Calculated properties

[r²SCAN] Co grain-boundary diffusion in fcc Ir along the Σ5 (210)[001] symmetric tilt boundary (remark: this method missed its lab check): Em of the substitutional Co–Ir vacancy pair along [001] = 1.59 eV, Em of the substitutional Co–Ir vacancy pair along [1-20] = 1.85 eV, Co interstitial(cy) migration barrier along [001] = 1.78 eV, Co interstitial(cy) migration barrier along [1-20] = 2.29 eV
[RPBE-D3//r²SCAN+rVV10] WF6 adsorbed on hydroxylated tetragonal SrTiO3(001), SrO-ended, with 3.3 OH that bridge two Sr and 3.3 lattice OH per nm², coverage 0.83 per nm², intact (remark: not checked against measurements; the real surface's reconstruction is left out; the surface is metastable, as it has a lower form; a bond of the surface opens): electronic adsorption energy ΔE_ads, exothermic negative = -2.37 eV
[PBEsol] perovskite SrHfO3 with 1 In substituting for Hf and 1 H interstitial per 8 formula units, lowest-energy configuration found, zero stress, space group P1, pseudocubic axes a ≤ b ≤ c, single-domain response at 0 K and constant strain (remark: the same calculation in r2SCAN+rVV10 missed its lab check): smallest principal component of the static permittivity tensor = 23.6, second-largest principal static dielectric constant = 26.9, largest principal static dielectric constant = 32.0
[PBEsol] Ru(0001) with a (2×2) O adlayer at quarter-monolayer coverage in hcp hollows, band of the symmetric Ru-O stretch of O bonded to three Ru and Ti (the higher in wavenumber of 2 such; one mode per cell) at the reacting site after the step TiCl4 → TiCl3* + Cl*, supercell cross-section 1.0 nm² (remark: such values missed their lab check in r2SCAN+rVV10; the product may have lower forms): ν̃_harm = 380 1/cm
[optB88-vdW on rev-vdW-DF2 geometries] adsorbate-free Pd(111) surface, ordered monolayer of the phosphonic acid C8H19O3P (R-PO(OH)2 → RPO3H* + ½ H2, R = octyl), molecular coverage 3.81 nm⁻², 1 per periodic cell (remark: this kind of calculation missed its lab check; r2SCAN+rVV10's magnetism here may be an artefact; such changes were mostly too negative; noisy by about 0.05 eV; without spin, though the layer may be magnetic): work function change upon coating = -1.16 eV
[r²SCAN on HSE06 geometries] ferroelectric orthorhombic HfO2, V(O)-C(O) complex, net charge +1, electron spin 1/2, host O sites with 4 bonds to Hf averaging 2.18 Å and 4 averaging 2.18 Å, symmetry close to C1 (remark: this charge is never the stable one; the electron may be partly the host's own): net spin magnetization summed over all C sites = 0.69 electrons, net spin magnetization summed over all Hf sites = 0.10 electrons, net spin magnetization summed over all O sites = 0.21 electrons
[RPBE] molybdenite (MoS2) (P63/mmc, hexagonal), N(S) defect, 2H polytype, at the measured lattice, charge -1, C3v symmetry, local vibrational mode: the 2nd highest of 3, 2-fold degenerate: ν_harm = 539 1/cm
[LAK on r²SCAN geometries] amorphous Ga2O3, Ga atom (bonded to 4 O; 3.06 Å from the defect) at an O vacancy holding two H (charge +2; as one H on metal and a hydroxyl; the missing O was bonded to 3 Ga; nearest metals Ga at 1.8 Å, Ga at 1.9 Å, Ga at 2.3 Å, Ga at 3.0 Å and Ga at 3.7 Å) (remark: such values missed their lab check; a learned potential made the glass): ⁷¹Ga C_Q = -16.2 MHz
[PBEsol on HSE06 geometries] zinc blende boron nitride, Cu on the B site, charge +1, spin 3/2, about Td symmetry, nucleus: N with 4 B at 1.55 to 1.57 Å, 3.97 Å from the atom with the most spin, mean of 12 alike: ¹⁴N isotropic hyperfine coupling constant = 1.33 MHz, dipolar hyperfine coupling T of ¹⁴N (A∥ = A_iso + 2T) = 0.80 MHz, ¹⁴N quadrupole coupling constant e²qQ/h = 0.20 MHz, spin-up minus spin-down electron count in the atom's Voronoi cell = 0.038 electrons
[r²SCAN+rVV10] hydroxylated bixbyite In2O3(111) surface with 3.4 bridging OH groups per nm², surface O atom (bonded to 3 In, and to Ga of the adsorbate; 0.4 Å below the adsorbate-free surface's top heavy atom) beside the adsorbed product of the step O-GaEt2* + H2O → O-GaEt(OH)* + C2H6 (earlier: GaEt3 binds at O-H and loses Et as C2H6), adsorbed at an areal density of 0.56/nm² (remark: the product may have lower forms): smallest bonded O–In distance = 2.16 angstrom, O-In bond length (max) = 2.35 angstrom, distance from surface O to the bonded Ga atom of the adsorbate = 1.87 angstrom
[r²SCAN ΔSCF on r²SCAN+rVV10 geometries] surface-hydroxylated (0001) α-Al2O3 (areal density of bridging OH = 15.3 nm⁻²), N atom (in a molecule with no bond to the surface; bonded to 2 C and Si; one of 2 alike) of intact adsorbed SiH2(NEt2)2, adsorbed at an areal density of 0.73/nm² (remark: not checked against measurements): ΔEB(N 1s) vs. N bonded to 2 C and Si in gas-phase SiH2(NEt2)2 = -0.86 eV, initial-state part of the N 1s shift (relative to N bonded to 2 C and Si in gaseous SiH2(NEt2)2) = -0.17 eV, final-state (screening) part of the N 1s shift (relative to N bonded to 2 C and Si in gaseous SiH2(NEt2)2) = -0.69 eV
[r²SCAN] VSi2 (P6222), Br trapped at a vacancy of Si, Br next to 5 V and 9 Si, including the vacancy's formation, Br taken from HBr with release of H2, removed Si referred to the pure element (remark: not checked against measurements): solution energy E_sol excluding zero-point energy = 4.06 eV, E_sol (with ZPE) = 4.07 eV
[r²SCAN ΔSCF on HSE06 geometries] SiO2 on Si(110), Si atom (bonded to 3 O at 1.62 to 1.64 Å and 1 Si at 2.43 Å; 1.4 Å from the defect's centre; 3.6 Å into the amorphous SiO2 from the interface) at an O vacancy (charge 0; 3.4 Å into the amorphous SiO2 from the interface) in a stack (remark: atoms' shifts narrowly missed their lab check; one small model of the interface; the frozen core made Si's shifts 12% too large in test molecules; includes this model's interface dipole): Si 2p core-level shift relative to the mean binding energy inside defect-free Si = 3.20 eV
[rev-vdW-DF2//r²SCAN+rVV10] 4H-SiC(0001) surface with each topmost Si atom terminated by one H atom, etch step (*C)3Si• + COF2(g) → (*C)3SiF + COF(g) (the dangling bond taking F from COF2), supercell cross-section 0.98 nm² (remark: r2SCAN+rVV10 missed its lab check on barriers; on the hexagonally stacked one of this polytype's two terraces; semilocal DFT tends to lower or remove radicals' barriers): activation energy from the adsorbed state = 0.70 eV, energy of the transition state with respect to the infinitely separated reactants = 0.56 eV, activation energy of the reverse reaction starting from the adsorbed products = 1.93 eV, overall reaction barrier, taken as the greatest climb from any state to a later one on the energy profile including desorption = 0.70 eV
[r²SCAN+rVV10] initially bare Ag(111), after adsorbing 1.2 O per nm², 0.86 nm² cell (remark: from a provisional projection): average back-bond ICOHP to Ag before surface modification (bonds that stay intact, surface Ag that receives 1 added O) = -0.62 eV, bond-averaged ICOHP for intact back bonds from surface Ag with 1 added O to neighboring Ag, after modification = -0.54 eV
[ωB97M-V//ωB97X-D3(BJ)] the gas-phase abstraction SiH3N(CH3)2 + NH2 → SiH3N(CH2)(CH3) + NH3: Eckart-barrier tunneling enhancement factor at the highest saddle point at 100 °C = 3.1, Eckart-barrier tunneling enhancement factor at the highest saddle point at 200 °C = 2.1, Eckart-barrier tunneling enhancement factor at the highest saddle point at 300 °C = 1.6, Eckart-barrier tunneling enhancement factor at the highest saddle point at 400 °C = 1.4